Simulation summary

ordered Ag2Si0.5Ge0.5SeTe2 [Cm, No. 8] | HSE06 hybrid DFT | E_mix (ref. Ag2GeSeTe2 and Ag2SiSeTe2, both Cmc21) -0.824 meV/atom